DFT results

formula  symmetry  case  functional  remark  result
Cr-doped zinc-blende AlN (16.7% of cations replaced)  -  fully relaxed Al40Cr8N48 supercell, one special quasi-random structure  r2SCAN+rVV10  -  volume per cation 21.11 Å^3; net spin moment per supercell from a spin-parallel start 24 Bohr magnetons
reaction Ti(N(CH3)2)2(C2H5)Cl* → Ti(N(CH3)2)2Cl* + C2H5* on Al-terminated Al3Ti(110)  -  -  rev-vdW-DF2  -  length of the breaking Ti-C bond in the transition state 2.69 angstrom; rigid-slab imaginary frequency at the first-order saddle point, given as a positive number 74 1/cm; transition-state net Bader charge of the adsorbate -1.33 e; ΔZPE‡ (forward) -0.06 eV
Co/Si-terminated CoSi(100) with one Co atom 3.0 Å below the surface replaced by Mg  -  -  BEEF-vdW on rescaled rev-vdW-DF2 geometries  the same calculation in rev-vdW-DF2 missed its lab check on pure metals; the clean slab may be magnetic  incorporation energy of Mg in place of Co with respect to crystalline Mg and ferromagnetic crystalline Co 1.91 eV
amorphous Si3N4 with surface densities of 4.3 NH2 and 4.3 NH per nm²  -  reaction [C5HF6O2]* + RuO4 → [C5HF6O2]O2RuO2* at a full inhibitor layer of hexafluoroacetylacetone (enol) (bound by Hhfac + NH2* → C5HO2F6* + NH3; 1.7 per nm²), supercell area 1.16 nm², p_gas = 10 Pa  transition-state theory on rev-vdW-DF2//r2SCAN+rVV10  not checked against measurements; its edge-sharing tetrahedra may be unusually reactive; its electronic state is in doubt; one patch of a glass that a learned potential made; the slab has a lower form; with estimated vibrations  log10(k_−1/s⁻¹) for the reverse step at 250 °C 4.0
rutile tin(IV) oxide  -  substitutional F on the O site, direction-averaged, defect charge +1, carrier-phonon scattering not included  PBEsol (partly with r2SCAN force constants) + T-matrix and Boltzmann transport  the same calculation in r2SCAN missed its lab check on dopants that give free carriers; the defect's scattering is probably a little low  defect concentration giving Δκ_L/κ_L,0 = −10% at room temperature 1.3e+20 cm^-3
gaseous LaCl3(C2H4)  -  name: trichloro(ethylene)lanthanum  ωB97X-D3(BJ)  -  Hirshfeld charge on La 0.79 e; Hirshfeld charge per Cl atom -0.34 e; net Hirshfeld charge on the ethylene ligand 0.22 e
nickel  Fm-3m, No. 225  S atom adsorption on the (111) surface, close-packed A step (square microfacet), unreconstructed vicinal (557) surface, terrace width 12.0 Å, one S per 7.3 Å of step length  DFT (PBEsol)  not checked against measurements  energetic preference for the best step site over the best terrace site (positive for accumulation at steps) 0.56 eV; change in step energy per unit length on moving S from the terrace to the step -76 meV/Å; log10 of the step-to-terrace site occupancy ratio (most stable site of each, dilute Boltzmann estimate at 25 °C) 9.4; log10 of the step-to-terrace site occupancy ratio (most stable site of each, dilute Boltzmann estimate at 200 °C) 6.0; log10 of the step-to-terrace site occupancy ratio (most stable site of each, dilute Boltzmann estimate at 400 °C) 4.2
gaseous Sn(OtBu)⁻  -  triplet, anion of: (tert-butoxo)tin  B2GP-PLYP-D3(BJ)//ωB97X-D3(BJ)  the singlet is spin-contaminated, so the true gap is probably about twice this  E(singlet) − E(triplet) 0.21 eV